r2SCAN run on MgTaRuIr [F4̄3m], Ir(Ru)⁰ defect, 32-atom supercell, elemental reference states (remark: doubtful) finished: formation energy E_f = -0.04 eV
PBEsol run on Hg₂ZnSTe₂ [P3m1], (112̄0) surface, t_film = 6.5 Å finished: ionization energy = 5.28 eV
r2SCAN+D3(BJ) run on InSbTe₃ [Pnma], two-dimensional structure, 3L finished: theoretical band gap Eg = 0.68 eV
r2SCAN run on ZrNbAl4 [F-43m], neutral Al vacancy, 24-atom cell finished: average nearest-neighbor outward relaxation at the defect site = -0.168 Å, max. displacement of host atoms = 0.202 Å
mBEEF run on RbLiTeCl₆ [P312], (112̄0) surface, t_film = 9.9 Å finished: EA = 4.79 eV
r2SCAN run on CaIr₂SiGe [I4mm], V(Ir)⁰ defect, 25-atom simulation cell finished: D(E) averaged from about 0.4 eV below to about 0.4 eV above EF = 0.314 states/eV per atom
r2SCAN run on CoSn₂ [I4/mcm], Ti(Co) defect, 1/8 substitution finished: unit-cell parameter a = 6.402 Å, unit cell dimension c = 5.429 Å, mean dopant–neighbour distance over the 10 closest atoms = 2.792 Å, volume change per atom = 2.941 %
r2SCAN run on YZnGa₂ [P4/mmm], Yᵢ⁰ defect, 32-atom simulation cell finished: D(E) averaged from about 0.4 eV below to about 0.4 eV above EF = 0.413 states/eV per atom
r2SCAN run on CaMgY₂ [P4/mmm], (110) surface, t_film = 10.6 Å finished: γ_surf = 0.85 J/m²
PBEsol run on TbH₂O₂Cl [P2₁/m] (remark: not the ground state) finished: largest local magnetic moment (spin contribution) = 5.853 μ_B
HSE06 run on Ba₃In₂O₆ [I4/mmm], Tl(In) defect, 1/6 substitution finished: ΔE_sub = 2.56 eV
PBEsol+D3(BJ) run on lithium azide (LiN3) [C2/m], (010) surface, 6.6 Å film finished: theoretical direct band gap = 4.319 eV
r2SCAN+rVV10 run on Co2RhPd12 [C2/m] (remark: doubtful: the cells may be in different spin or electronic states, so their differences needn't come from the stated change) finished: D(E) averaged from about 0.4 eV below to about 0.4 eV above EF = 1.126 states/eV per atom
HSE06 run on Y₂PtTe [R3̄m], (112̄0) surface, t_film = 4.1 Å finished: theoretical direct band gap = 0.397 eV
r2SCAN run on Pt₂PdZn₄ [I4/mmm], Ag(Zn) defect, 1/16 substitution finished: D(E) averaged from about 0.4 eV below to about 0.4 eV above EF = 0.267 states/eV per atom
r2SCAN run on BeCu2SiTe4 [I-42m], Mn substituting for Cu, 1 in 8 finished: unit-cell parameter a = 5.856 Å, unit cell dimension c = 11.95 Å, mean dopant–neighbour distance over the 4 closest atoms = 2.667 Å, volume change per atom = 1.956 %
PBEsol run on SrCa₂Cu₂ [P4/mbm], K(Sr) defect, 1/6 substitution finished: D(E) averaged from about 0.4 eV below to about 0.4 eV above EF = 0.694 states/eV per atom
r2SCAN run on NbCoGe [Pnma], (001) surface, t_film = 7.1 Å finished: D(E) averaged from about 0.2 eV below to about 0.2 eV above EF = 1.012 states/eV per atom
r2SCAN+D3(BJ) run on CaY2As2 [P4/mbm], (100) surface, 11.6 Å film finished: work function Φ = 3.55 eV
mBEEF run on In8P4As3Sb [P3m1], Se substituting for As (site 3 of 3), 1 in 9 finished: theoretical E_LUMO − E_HOMO = 0.000 eV
MS-B86bl run on TiFe₂Rh, thin (110)-oriented layer, thickness t ≈ 8 Å (remark: doubtful) finished: work function Φ = 4.37 eV
HISS run on ScNbN₂ [P6₃/mmc], (112̄0) surface, t_film = 7.6 Å (remark: doubtful: the k-points may have missed a band edge, or a crossing of bands) finished: ionization energy = 3.38 eV
LDA run on HfPd3 [R-3m], (0001) surface, 18.3 Å film (remark: doubtful) finished: work function Φ = 5.18 eV
vdW-DF2 run on In₂TeS [Cm] finished: mean atomic volume = 36.5 Å3/atom